H2 adsorbed on hydroxylated m-ZrO2(-111), 4.5 bridging OH nm⁻², coverage 0.75 per nm², intact by r2SCAN+rVV10 -> length of the shortest adsorbate-to-surface H-Zr bond 2.58 Å, largest H-H bond length change upon adsorption 0.010 Å